DFT results

In experiments on Cd2P2Se6 (R-3), the density is 5.03 g/cm³ (rhombohedral, experimental). We ran r2SCAN+rVV10 on cadmium phosphorus triselenide (R-3, No. 148) and found that its density ρ is 5.08 g/cc and its cohesion energy is 3.00 eV/atom.

Measurements on La2O3 (P-3m1) find a density of 6.58 g/cm³ and a cohesive energy of 7.052 eV per atom (heats of formation). We ran r2SCAN on lanthanum oxide (P63mc, No. 186) and found that its density ρ is 6.58 g/cc, its ΔE vs. competing phases is 35 meV/atom and its cohesion energy is 6.92 eV/atom.

In experiments on IrTe2 (P-3m1), the density is 10.3 g/cm³ (X-ray density). When iridium ditelluride (P-3m1, No. 164) is calculated with rev-vdW-DF2, the density ρ is 10.08 g/cc, the ΔE vs. competing phases is 25 meV/atom and the N(EF) is 0.61 per eV per atom.

We ran rev-vdW-DF2 on Cs2Th2As3 (R-3m, No. 166) and found that its density ρ is 5.83 g/cc, its ΔE vs. competing phases is 21 meV/atom and its N(EF) is 0.34 per eV per atom.

When HgScHf2N2 (P-3m1) is calculated with r2SCAN, the density ρ is 11.79 g/cc, the cohesion energy is 5.90 eV/atom and the N(EF) is 0.32 per eV per atom.

When CaTi4Mo4Sn3B12 (P-3m1) is calculated with PBEsol, the density ρ is 6.40 g/cc, the ΔE vs. competing phases is 98 meV/atom and the N(EF) is 0.27 per eV per atom.

When LiThAl44Si14 (P4/m) is calculated with r2SCAN, the density ρ is 3.18 g/cc, the ΔE vs. competing phases is 180 meV/atom, the cohesion energy is 3.71 eV/atom and the N(EF) is 0.37 per eV per atom.

We ran r2SCAN on MgZn4Se5 (Pmn21) and found that its density ρ is 4.99 g/cc, its ΔE vs. competing phases is 40 meV/atom and its cohesion energy is 2.96 eV/atom.

When AgWO4 (P-1) is calculated with r2SCAN, the density ρ is 7.70 g/cc, the ΔE vs. competing phases is 28 meV/atom and the cohesion energy is 5.27 eV/atom.

When Pt3In2 (Pnma, No. 62) is calculated with r2SCAN, the density ρ is 14.67 g/cc, the ΔE vs. competing phases is 38 meV/atom, the cohesion energy is 4.91 eV/atom and the N(EF) is 0.31 per eV per atom.

We ran r2SCAN on RuSiAsP (Pnma, No. 62) and found that its density ρ is 5.96 g/cc and its cohesion energy is 4.63 eV/atom.

We ran r2SCAN on Co5Zn8 (I-43m, No. 217) and found that its density ρ is 8.37 g/cc, its ΔE vs. competing phases is 72 meV/atom, its cohesion energy is 2.72 eV/atom and its N(EF) is 0.36 per eV per atom.

When NaSc7Ta2C6Cl6 (C2/m) is calculated with r2SCAN, the density ρ is 4.55 g/cc, the cohesion energy is 6.01 eV/atom and the N(EF) is 0.131 per eV per atom.

We ran r2SCAN on ordered Hf0.25Zr0.75SnO3 (Pc, No. 7) and found that its density ρ is 6.21 g/cc, its ΔE vs. competing phases is 38 meV/atom and its cohesion energy is 6.30 eV/atom.

As measured, ThN (Fm-3m) has a density of 11.9 g/cm³. When rock-salt thorium mononitride is calculated with PBEsol, the density ρ is 12.15 g/cc and the N(EF) is 0.51 per eV per atom.

When Sc3Pb2N2 (R-3m, No. 166) is calculated with r2SCAN, the density ρ is 7.33 g/cc, the cohesion energy is 5.18 eV/atom and the N(EF) is 0.473 per eV per atom.